{"compound": "monoclinic Ta2NbTe6", "space_group": "Cm, no. 8", "system": "(010) face, 3.6 Å film", "method": "PET-OMAD-S (machine-learned potential)", "surface energy σ [J/m2]": 0.6}
{"compound": "B11 TiCu", "system": "(100) face, 10.9 Å film", "method": "PBEsol", "remark": "doubtful: it includes the strain energy of another functional's geometry", "surface energy σ [J/m2]": 2.3}
{"compound": "ZrPtSi", "space_group": "F-43m", "system": "(110) surface, 10.8 Å film", "method": "rSCAN", "remark": "doubtful: it includes the strain energy of another functional's geometry", "surface energy σ [J/m2]": 2.1}
{"compound": "face-centered cubic ruthenium", "system": "(110) face, 8.1 Å film", "method": "EAM (force field)", "surface energy σ [J/m2]": 2.9}
{"compound": "ilmenite-type cadmium metastannate", "system": "(11-20) face, 5.5 Å film", "method": "PBEsol", "surface energy σ [J/m2]": 1.1}
{"compound": "L12 NbRu3", "system": "(111) face, 9.0 Å film", "method": "MACE-MPA-0 (machine-learned potential)", "surface energy σ [J/m2]": 2.2}
{"compound": "monoclinic Ga2AlP2As", "space_group": "Cm, no. 8", "system": "(010) face, 3.9 Å film", "method": "PBEsol", "surface energy σ [J/m2]": 0.7}
{"compound": "B20 MnSi", "space_group": "P213", "system": "(001) surface, 4.5 Å film", "method": "PET-OMat-S (machine-learned potential)", "surface energy σ [J/m2]": 2.0}
{"compound": "rhombohedral Al2CS", "space_group": "R3m, no. 160", "system": "(11-20) face, 5.2 Å film", "method": "MACE-MPA-0 (machine-learned potential)", "surface energy σ [J/m2]": 1.2}
{"compound": "orthorhombic cadmium antimonide", "space_group": "Pbca, no. 61", "system": "(010) face, 12.4 Å film", "method": "LDA", "remark": "doubtful: it includes the strain energy of another functional's geometry", "surface energy σ [J/m2]": 0.5}
{"compound": "hexagonal TiMoN2", "space_group": "P-6m2, no. 187", "system": "(11-20) face, 7.1 Å film", "method": "PET-OMAD-S (machine-learned potential)", "surface energy σ [J/m2]": 2.8}
{"compound": "rutile-type ruthenium dioxide", "system": "(100) face, 6.7 Å film", "method": "MACE-MPA-0 (machine-learned potential)", "surface energy σ [J/m2]": 1.3}
{"compound": "delafossite AgAlO2", "space_group": "R-3m", "system": "(11-20) surface, 7.3 Å film", "method": "PBE", "surface energy σ [J/m2]": 1.2}
{"compound": "tetragonal HfWTe8", "space_group": "P422, no. 89", "system": "(100) face, 13.0 Å film", "method": "MACE-MPA-0 (machine-learned potential)", "surface energy σ [J/m2]": 0.1}
{"compound": "tetragonal KLaTi2O6", "space_group": "I-42m, no. 121", "system": "(100) face, 5.5 Å film", "method": "SevenNet-0 (machine-learned potential)", "surface energy σ [J/m2]": 0.5}
{"compound": "orthorhombic zinc monoarsenide", "system": "(100) face, 8.6 Å film", "method": "SCAN", "remark": "doubtful: it includes the strain energy of another functional's geometry", "surface energy σ [J/m2]": 0.6}
{"compound": "Ga2NAs", "space_group": "P3m1", "system": "(11-20) surface, 7.3 Å film", "method": "PET-MAD-S 1.6 (machine-learned potential)", "surface energy σ [J/m2]": 0.1}
{"compound": "FeB-type hafnium monosilicide", "system": "(100) face, 13.7 Å film", "method": "PET-MAD-S 1.6 (machine-learned potential)", "surface energy σ [J/m2]": 2.7}
{"compound": "orthorhombic TiMoCo", "space_group": "Ima2, no. 46", "system": "(010) face, 8.8 Å film", "method": "r2SCAN", "surface energy σ [J/m2]": 2.8}
{"compound": "tetragonal CoRhAl2", "space_group": "P4/mmm, no. 123", "system": "(110) face, 10.4 Å film", "method": "optB88-vdW", "remark": "doubtful: it includes the strain energy of another functional's geometry", "surface energy σ [J/m2]": 2.1}
{"compound": "rhombohedral Cd3Hg2S4Se", "space_group": "R3m, no. 160", "system": "(11-20) face, 4.2 Å film", "method": "r2SCAN", "remark": "doubtful: it includes the strain energy of another functional's geometry", "surface energy σ [J/m2]": 0.3}
{"compound": "trigonal Fe2PtNi9", "space_group": "P-3m1, no. 164", "system": "(0001) face, 12.4 Å film", "method": "PET-OMat-S (machine-learned potential)", "surface energy σ [J/m2]": 2.2}
{"compound": "NiAs-type BiNi", "space_group": "P63/mmc", "system": "(10-10) surface, 3.6 Å film", "method": "PW91", "remark": "doubtful: it includes the strain energy of another functional's geometry", "surface energy σ [J/m2]": 0.6}
{"compound": "HfTaB2", "space_group": "P4/mmm", "system": "(110) surface, 4.7 Å film", "method": "PBEsol", "surface energy σ [J/m2]": 2.5}
{"compound": "CrB-type calcium monosilicide", "system": "(001) face, 7.7 Å film", "method": "PET-OMAD-S (machine-learned potential)", "surface energy σ [J/m2]": 0.9}
{"compound": "beta-tin nitride", "system": "(0001) face, 5.2 Å film", "method": "PBE", "surface energy σ [J/m2]": 1.5}
{"compound": "CsCl-type AgSc", "system": "(110) face, 12.0 Å film", "method": "WC", "remark": "doubtful: it includes the strain energy of another functional's geometry", "surface energy σ [J/m2]": 1.4}
{"compound": "trigonal LiCAF", "space_group": "P312, no. 149", "system": "(11-20) face, 5.0 Å film", "method": "PBE+D3", "remark": "doubtful: it includes the strain energy of another functional's geometry", "surface energy σ [J/m2]": 0.9}
{"compound": "fcc palladium", "system": "(111) face, 15.9 Å film", "experiment": "Pd (fcc, Fm-3m): mean surface energy = 2.1 J/m²", "method": "PBE", "surface energy σ [J/m2]": 1.3}
{"compound": "ZrMoIr2Si2", "space_group": "Pmn21", "system": "(100) surface, 5.7 Å film", "method": "MACE-MPA-0 (machine-learned potential)", "surface energy σ [J/m2]": 2.5}
{"compound": "monoclinic RuNiGe2", "space_group": "P21/m, no. 11", "system": "(001) face, 6.3 Å film", "method": "PET-OMat-S (machine-learned potential)", "surface energy σ [J/m2]": 1.4}
{"compound": "zinc-blende indium arsenide", "system": "(110) face, 8.6 Å film", "experiment": "surface energy = 0.43 J/m² (single crystal, (110) face, indentation)", "method": "PBEsol", "surface energy σ [J/m2]": 0.5}